Simulation summary

According to r2SCAN+U, orthorhombic CrF4Li (space group Cmmm) has a density of 3.53 g/cm³ and an energy above competing phases of 7 meV/atom.
According to r2SCAN, rhombohedral BiInSe3 (space group R3m) has a density of 6.57 g/cm³, an energy above competing phases of 14 meV/atom and a cohesive energy of 3.00 eV/atom.
According to r2SCAN, orthorhombic InK2Na3O4 (space group Pnnm) has a density of 3.28 g/cm³, an energy above competing phases of -9 meV/atom and a cohesive energy of 3.42 eV/atom.
According to r2SCAN, cubic IrNiZn2 (space group Fm-3m) has a density of 12.50 g/cm³, an energy above competing phases of 11 meV/atom, a cohesive energy of 3.93 eV/atom and a states at Fermi level of 0.37 per eV per atom.
At the r2SCAN level, rhombohedral MgS2 (space group R-3m) shows a density of 2.39 g/cm³, an energy above competing phases of 118 meV/atom and a cohesive energy of 3.54 eV/atom.
According to r2SCAN, cubic AsPa (space group Fm-3m) has a density of 10.52 g/cm³, an energy above competing phases of -166 meV/atom, a cohesive energy of 5.83 eV/atom and a states at Fermi level of 0.82 per eV per atom.
According to r2SCAN, Sr2NbO4 (space group P4/mmm) has a density of 5.34 g/cm³, an energy above competing phases of 41 meV/atom, a cohesive energy of 6.09 eV/atom and a states at Fermi level of 0.17 per eV per atom.
At the r2SCAN level, cubic AlZn3 (space group Pm-3m) shows a density of 6.23 g/cm³ and a states at Fermi level of 0.281 per eV per atom.